DFT results

Formula & Space group & Case & Functional & Remark & Result & experiment \\
\hline
InY2N3 & P-3m1, trigonal & at 10 GPa & PBE+D3(BJ)-ATM & - & cell volume per atom 13 Å3/atom & - \\
V6PN2 & P-31m, trigonal & - & GGA-PBEsol & - & lattice parameter along the a axis 5.147 Å; c 4.559 Å; volumetric mass density 5.789 g/cc; mean nearest-neighbour (NN) spacing 2.007 Å; smallest first-neighbour distance of nitrogen 1.979 Å; maximum first-shell N–neighbour separation r_max 1.979 Å & - \\
Li2TaSbO6 & P4/m & at 12 GPa & GGA-PBE & - & lattice parameter along the a axis 5.276 Å; c 3.877 Å; volumetric mass density 6.348 g/cc; mean nearest-neighbour (NN) spacing 2.021 Å; smallest first-neighbour distance of oxygen 1.938 Å; maximum first-shell O–neighbour separation r_max 1.962 Å & - \\
Heusler MnCo2Si & - & - & GGA-PBE & - & N(E) within ~0.2 eV of E_F 0.293 states/eV per atom; ⟨v_F⟩ 5.332 10⁵ m/s; spin polarization P close to the Fermi level 99.42 %; highest spin moment of any atom 2.851 Bohr magnetons & ordered moment 3.57 μB (Heusler, for Mn) \\
MoWS2Te2 & - & atomically thin sheet, +4.8% biaxial strain in its plane & r²SCAN & - & electron effective mass 0.36 m0 & - \\
Al3NiLa & I4mm, tetragonal & - & PET-OMat-S (machine-learned potential) & without LO-TO splitting & highest Γ-point phonon frequency 306 cm-1 & - \\
GaV4Te8 & F-43m, cubic & - & SevenNet-0 (machine-learned potential) & - & cell volume per atom 27 Å3/atom & - \\
ZrN & P63/mmc & +2.25% shear strain between [11-20] and [0001] & LDA & doubtful & ⟨v_F⟩ 4.698 10⁵ m/s & - \\
Eu3Sr2Ge10 & P-3m1, trigonal & - & PBE+U & - & net magnetization 0.5 μB/atom & - \\
MoSeTe & P63mc & +1.6% biaxial strain in the (0001) plane, other dimensions held & PBE+D3(BJ) & without LO-TO splitting & highest Γ-point phonon frequency 317 cm-1 & - \\
rock salt silver chloride & - & +2.4% biaxial strain in the (111) plane, other dimensions held & PBE+D3(BJ) & doubtful & directionally averaged hole effective mass (harmonic mean) 0.730 m0 & - \\
Ga2W3Hf3 & R32, rhombohedral & - & GGA-PBE & - & cell volume per atom 18 Å3/atom & - \\
NbZrHf2Se8 & P-3m1, trigonal & on the lattice of Hf2ZrNbS8 & PBE+D3(BJ) & - & N(E) within ~0.4 eV of E_F 0.294 states/eV per atom & - \\
V2Nb4C3 & P-3m1 & - & GGA-PBE & - & cell volume per atom 13 Å3/atom & - \\
WTaS4 & P-6m2, hexagonal & - & r²SCAN & doubtful: it includes the strain energy of another functional's geometry & formation energy -1.0 eV atom⁻¹ & - \\
Al2VTaSc2As2 & Pm, monoclinic & at 1.5 GPa & GGA-PBE & - & N(E) within ~0.2 eV of E_F 0.352 states/eV per atom & - \\